Calculated properties

Within PET-OMat-S (machine-learned potential), RbAgSnCl6 in P312, no. 149 is found to have a shear modulus (Hill average) of 3.36 GPa, a Young's modulus (Hill average) of 9.19 GPa, an elastic constant C11 of 22.81 GPa, an elastic constant C12 of 15.06 GPa, an elastic constant C13 of 8.27 GPa and an elastic constant C33 of 10.38 GPa.
SrMnRuAs2 in F222, no. 22 was studied in SevenNet-0 (machine-learned potential) (remark: not the ground state), where its shear modulus (Hill average) equals 21.21 GPa, its Young's modulus (Hill average) equals 56.80 GPa, its highest zone-centre vibration of the computed cell equals 221.4 cm⁻¹, its Poisson's ratio (Hill average) equals 0.339, its longitudinal speed of sound in a polycrystal equals 3.627 km/s and its transverse speed of sound in a polycrystal equals 1.790 km/s.
Sc4BSe3 in Cmmm, no. 65 was studied in MACE-MPA-0 (machine-learned potential), where its shear modulus (Hill average) equals 58.32 GPa, its Young's modulus (Hill average) equals 143.2 GPa, its Poisson's ratio (Hill average) equals 0.228, its longitudinal speed of sound in a polycrystal equals 5.954 km/s, its transverse speed of sound in a polycrystal equals 3.536 km/s and its elastic Debye temperature equals 436.7 K.
Within PET-MAD-S 1.6 (machine-learned potential), ScYPt2 in Amm2, no. 38 is found to have a shear modulus (Hill average) of 33.08 GPa, a Young's modulus (Hill average) of 90.28 GPa, a Poisson's ratio (Hill average) of 0.364, a longitudinal speed of sound in a polycrystal of 3.809 km/s, a transverse speed of sound in a polycrystal of 1.760 km/s and an elastic Debye temperature of 216.1 K.